Calculated properties

PBEsol on HSE06 geometries run on monoclinic HfO2 (P2_1/c), defect pair of the nitrogen interstitial and the nitrogen interstitial, charge state -1, total spin 1/2, approximate point group Ci (-1) finished: total spin-up minus spin-down population of the Hf atoms = 0.22 electrons, total spin-up minus spin-down population of the N atoms = 0.65 electrons, total spin-up minus spin-down population of the O atoms = 0.13 electrons